PET-OMAD-S (machine-learned potential) run on Hf2Nb3Te4 in Cm, monoclinic, +2.4% shear, axes [001] and [010] finished: energy relative to the unstrained cell = 2.397 meV/atom, shear stress = 1.438 GPa
r²SCAN run on SrIr3Ga2 in P6/mmm, +3.38% shear strain between [1-100] and [11-20] finished: energy relative to the unstrained cell = 5.348 meV/atom, shear stress = 2.816 GPa
r²SCAN run on BaSbAs in P21/m, monoclinic, uniaxial strain ∥ [001]: +1%, transverse dimensions constant finished: energy relative to the unstrained cell = 0.563 meV/atom, uniaxial stress, positive in tension = 0.620 GPa
MACE-MPA-0 (machine-learned potential) run on strontium tin oxide (SrSnO3) in Imma, orthorhombic, +1.2% strain applied along the [010] axis finished: energy relative to the unstrained cell = 1.182 meV/atom, uniaxial stress, positive in tension = 2.267 GPa
BEEF-vdW run on WMoSSe2Te in P3m1, trigonal, (0001) plane strained biaxially by +2% finished: energy relative to the unstrained cell = 9.761 meV/atom, mean in-plane stress, positive in tension = 3.475 GPa
PET-OMat-S (machine-learned potential) run on LaYO3 in Imma, +2% biaxial strain in the (100) plane, other dimensions held finished: energy relative to the unstrained cell = 12.04 meV/atom, mean in-plane stress, positive in tension = 5.872 GPa
PET-MAD-S 1.6 (machine-learned potential) run on Cd2Zr3O8 in C2/m, monoclinic, (010) plane strained biaxially by +1.5% finished: energy relative to the unstrained cell = 4.162 meV/atom, mean in-plane stress, positive in tension = 3.148 GPa
PBEsol run on CrVZrN3 in P3m1, trigonal, (0001) plane strained biaxially by +1.5% finished: energy relative to the unstrained cell = 6.271 meV/atom, mean in-plane stress, positive in tension = 7.156 GPa
PBEsol run on La2YScO6 in P21/c, monoclinic, (001) plane strained biaxially by -0.8% finished: energy relative to the unstrained cell = 1.702 meV/atom, mean in-plane stress, positive in tension = -2.283 GPa
PET-OMAD-S (machine-learned potential) run on Lu3Ru2Al in P4/mmm, tetragonal, -3.6% biaxial (001) strain at constant perpendicular cell length finished: energy relative to the unstrained cell = 41.81 meV/atom, mean in-plane stress, positive in tension = -10.51 GPa
PBEsol run on thoreaulite (Ta2SnO6), uniaxial strain ∥ [010]: +2%, transverse dimensions constant finished: energy relative to the unstrained cell = 3.221 meV/atom, uniaxial stress, positive in tension = 3.967 GPa
r²SCAN run on La3Ni2Sn7 in Cmmm, orthorhombic, -1.6% strain applied along the [010] axis (remark: doubtful) finished: energy relative to the unstrained cell = 2.512 meV/atom
MS-PBEl run on Mg3NbAu4 in P4/mmm, tetragonal, (001) plane strained biaxially by -1% finished: energy relative to the unstrained cell = 1.186 meV/atom, mean in-plane stress, positive in tension = -1.029 GPa
r²SCAN run on tantalum monoarsenide (TaAs) in I41md, tetragonal, uniaxial strain ∥ [100]: +2%, transverse dimensions constant finished: energy relative to the unstrained cell = 6.055 meV/atom, uniaxial stress, positive in tension = 5.499 GPa
MACE-MPA-0 (machine-learned potential) run on GST-124 (GeSb2Te4), 2D form, ε_xx = +2%, other strain components zero, x ∥ shortest lattice vector finished: energy relative to the unstrained cell = 1.792 meV/atom, uniaxial stress, positive in tension = 1.229 N/m
LDA run on SrGe2I6 in C2/m, monoclinic, (001) plane strained biaxially by -1% finished: energy relative to the unstrained cell = 0.715 meV/atom, mean in-plane stress, positive in tension = -0.315 GPa
MACE-MPA-0 (machine-learned potential) run on La2NiCuSi4 in Amm2, orthorhombic, (001) plane strained biaxially by +2.4% finished: energy relative to the unstrained cell = 9.547 meV/atom, mean in-plane stress, positive in tension = 3.373 GPa
MACE-MPA-0 (machine-learned potential) run on Fe2Pt7 in P-31m, trigonal, +1.5% strain applied along the [0001] axis finished: energy relative to the unstrained cell = 2.789 meV/atom, uniaxial stress, positive in tension = 3.934 GPa
PET-OMat-S (machine-learned potential) run on In4PSb3 in R3m, rhombohedral, -2.25% strain applied along the [0001] axis finished: energy relative to the unstrained cell = 4.082 meV/atom, uniaxial stress, positive in tension = -1.663 GPa
r²SCAN run on AlGaNb2O8 in Cm, monoclinic, +1% strain applied along the [001] axis finished: energy relative to the unstrained cell = 0.808 meV/atom, uniaxial stress, positive in tension = 2.296 GPa
MACE-MPA-0 (machine-learned potential) run on Nb3MoRu2 in P4/mmm, +2% biaxial strain in the (001) plane finished: energy relative to the unstrained cell = 15.44 meV/atom, mean in-plane stress, positive in tension = 7.658 GPa
PET-OMat-S (machine-learned potential) run on KHg4Bi3 in P4/mmm, tetragonal, (001) plane strained biaxially by -4.5% finished: energy relative to the unstrained cell = 9.309 meV/atom, mean in-plane stress, positive in tension = -0.836 GPa
PET-OMAD-S (machine-learned potential) run on SnIn2GeP4 in Fmm2, orthorhombic, +3% biaxial (001) strain at constant perpendicular cell length finished: energy relative to the unstrained cell = 19.32 meV/atom, mean in-plane stress, positive in tension = 4.042 GPa
r²SCAN run on In3AsS3 in Cm, monoclinic, (010) plane strained biaxially by -2.25% finished: energy relative to the unstrained cell = 6.232 meV/atom, mean in-plane stress, positive in tension = -1.560 GPa
PET-OMAD-S (machine-learned potential) run on scheelite strontium tungsten oxide, (110) plane strained biaxially by -3.6% finished: energy relative to the unstrained cell = 11.70 meV/atom, mean in-plane stress, positive in tension = -3.252 GPa
PET-OMat-S (machine-learned potential) run on Cs2MoI3Br3 in P-3m1, trigonal, (0001) plane strained biaxially by -2% finished: energy relative to the unstrained cell = 2.585 meV/atom, mean in-plane stress, positive in tension = -0.518 GPa
MEAM (force field) run on FeMn3Ni3 in R3m, rhombohedral, uniaxial strain ∥ [0001]: +1.6%, transverse dimensions constant finished: energy relative to the unstrained cell = 2.288 meV/atom, uniaxial stress, positive in tension = 3.825 GPa
PET-MAD-S 1.6 (machine-learned potential) run on trizinc diantimonide (Zn3Sb2) in C2/m, monoclinic, (010) plane strained biaxially by +2.4% finished: energy relative to the unstrained cell = 6.883 meV/atom, mean in-plane stress, positive in tension = 1.736 GPa
r²SCAN run on Fe2AlB2 MAB phase, +3.6% shear, axes [100] and [001] (remark: doubtful) finished: energy relative to the unstrained cell = 6.722 meV/atom, shear stress = 6.595 GPa
PET-OMAD-S (machine-learned potential) run on Ag2PdSn in P21/m, monoclinic, +3% shear, axes [010] and [100] finished: energy relative to the unstrained cell = 0.519 meV/atom, shear stress = 0.317 GPa
PET-OMAD-S (machine-learned potential) run on iron monosilicide (FeSi) in Pm-3m, cubic, -0.5% strain applied along the [001] axis finished: energy relative to the unstrained cell = 0.206 meV/atom, uniaxial stress, positive in tension = -1.356 GPa
GFN1-xTB (tight binding) run on Si2C3 in Imma, +2.4% biaxial strain in the (010) plane, other dimensions held finished: energy relative to the unstrained cell = 27.90 meV/atom, mean in-plane stress, positive in tension = 15.52 GPa